Computed values

At the PBEsol level, Co2IrZn in No. 123 (remark: without LO-TO splitting) shows a top optical phonon of 248 cm⁻¹. At the PET-OMat-S (machine-learned potential) level, Bi3GaZr2 in No. 115 (remark: without LO-TO splitting) shows a top optical phonon of 168 cm⁻¹. At the PBEsol level, AlGa4InN6 in No. 156 (remark: without LO-TO splitting) shows a top optical phonon of 760 cm⁻¹. At the PBEsol level, Au3Cr in No. 221 (remark: without LO-TO splitting) shows a top optical phonon of 185 cm⁻¹. According to PBEsol, rock-salt SeSn (+2.4% axial strain along [110] at fixed cross-section) (remark: doubtful; without LO-TO splitting) has a top optical phonon of 30 cm⁻¹. According to BEEF-vdW, AlMn in No. 123 (P = 10 GPa) (remark: without LO-TO splitting) has a top optical phonon of 376 cm⁻¹. According to PBEsol, MgO2Zn in No. 160 (-2% (0001) biaxial strain) (remark: without LO-TO splitting) has a top optical phonon of 560 cm⁻¹. According to PBEsol, HfNi2Si2 in No. 139 (remark: without LO-TO splitting) has a top optical phonon of 520 cm⁻¹. In the lab, SnTe (rock salt, Fm-3m) shows a zone-centre TO phonon of 3.2 meV (4 K). According to PET-OMAD-S (machine-learned potential), SnTe in No. 160 (remark: without LO-TO splitting) has a top optical phonon of 32 cm⁻¹. According to LDA, hexagonal Be3N2 (remark: without LO-TO splitting) has a top optical phonon of 1131 cm⁻¹. At the PET-OMAD-S (machine-learned potential) level, Be3SeTe3Zn in No. 6 (-2% (100) biaxial strain) (remark: without LO-TO splitting) shows a top optical phonon of 541 cm⁻¹. According to SevenNet-0 (machine-learned potential), AlBaPdSi2 in No. 119 (remark: without LO-TO splitting) has a top optical phonon of 259 cm⁻¹.